Simulation summary

Task: estimate the PBEsol result for Rb2Pt3S4 (Fmmm) (ε_biax = -3% in the (001) plane, all other strains zero).
Answer: static permittivity 9.6